Calculated properties

## zincblende AlAs (space group F-43m), Ir-on-Al substitution
HSE06 results
d_NN(Ir–As) at q = +2: 2.38 Å
Δr(Ir) from the lattice site, q = +2: 0.05 Å
d_NN(Ir–As) at q = 0: 2.39 Å
Δr(Ir) from the lattice site, q = 0: 0.23 Å
d_NN(Ir–As) at q = -1: 2.43 Å
Δr(Ir) from the lattice site, q = -1: 0.02 Å